## Ca2AuO2I (space group R-3m), +1.5% biaxial strain in the (10-10) plane
DFT (r2SCAN) results
strain along the (10-10) plane normal: -1.155 %